compound & symmetry & method & energy of mixing from Ca3As2P and Sr3As2P in the P-62m structure [meV/atom] \\
\hline
SrCa2As2P & Amm2 & DFT-HSE06 & 10.10 \\